Sc₂RuZn₂ (I4/mmm) by PET-OMat-S (machine-learned potential) => elastic stiffness c44 49.65 GPa, ν_H 0.317, longitudinal sound speed in the polycrystalline material 4.924 km/s, polycrystalline transverse sound velocity 2.551 km/s, elastic Debye temperature θ_D 329.1 K
TiAg₂Al (Fm-3m) by GGA-PBEsol => elastic stiffness c44 81.84 GPa, ν_H 0.385
NbAl₅ (R-3c) by PET-OMAD-S (machine-learned potential) => elastic stiffness c44 98.29 GPa, ν_H 0.182, longitudinal sound speed in the polycrystalline material 7.278 km/s, polycrystalline transverse sound velocity 4.539 km/s, elastic Debye temperature θ_D 591.6 K
BaTa₂As₂O₁₁ (R-3m) by MACE-MPA-0 (machine-learned potential) => elastic stiffness c44 37.69 GPa, ν_H 0.261, longitudinal sound speed in the polycrystalline material 4.906 km/s, polycrystalline transverse sound velocity 2.790 km/s, elastic Debye temperature θ_D 364.3 K
Ga₂AlB₂N₅ (R3m) by PET-OMAD-S (machine-learned potential) => elastic stiffness c44 104.6 GPa, ν_H 0.296, Vickers hardness (empirical model) 16.48 GPa, longitudinal sound speed in the polycrystalline material 8.881 km/s, polycrystalline transverse sound velocity 4.780 km/s, elastic Debye temperature θ_D 764.6 K
KGaSe₂ (I-42d) by PET-MAD-S 1.6 (machine-learned potential) => elastic stiffness c44 15.01 GPa, ν_H 0.339, longitudinal sound speed in the polycrystalline material 3.267 km/s, polycrystalline transverse sound velocity 1.612 km/s, elastic Debye temperature θ_D 175.6 K
In2Ga2Al3P7 (R3m) by PET-OMat-S (machine-learned potential) => elastic stiffness c44 36.78 GPa, ν_H 0.260, Vickers hardness (empirical model) 6.257 GPa, longitudinal sound speed in the polycrystalline material 6.015 km/s, polycrystalline transverse sound velocity 3.425 km/s, elastic Debye temperature θ_D 402.1 K
Sc₃Sb₂Te (P-3m1) by SevenNet-0 (machine-learned potential) => elastic stiffness c44 32.70 GPa, ν_H 0.331, longitudinal sound speed in the polycrystalline material 3.948 km/s, polycrystalline transverse sound velocity 1.986 km/s, elastic Debye temperature θ_D 224.2 K
SnGe₃Si₈ (P3m1) by GFN1-xTB (tight binding) => elastic stiffness c44 31.32 GPa, ν_H 0.300, Vickers hardness (empirical model) 5.287 GPa, longitudinal sound speed in the polycrystalline material 6.060 km/s, polycrystalline transverse sound velocity 3.241 km/s, elastic Debye temperature θ_D 377.3 K
Cs₂RbPF₆ (Fm-3m) by HSE12s+SOC => elastic stiffness c44 8.17 GPa, ν_H 0.336, longitudinal sound speed in the polycrystalline material 3.486 km/s, polycrystalline transverse sound velocity 1.732 km/s, elastic Debye temperature θ_D 212.3 K
ordered GeS₀.₂₅Te₀.₇₅ (R-3m) by GGA-PBEsol => elastic stiffness c44 68.07 GPa, ν_H 0.193, longitudinal sound speed in the polycrystalline material 4.438 km/s, polycrystalline transverse sound velocity 2.738 km/s, elastic Debye temperature θ_D 312.2 K
PbCdSnSe3 (P3m1) by PET-OMAD-S (machine-learned potential) => elastic stiffness c44 30.31 GPa, ν_H 0.317, longitudinal sound speed in the polycrystalline material 3.426 km/s, polycrystalline transverse sound velocity 1.774 km/s, elastic Debye temperature θ_D 200.6 K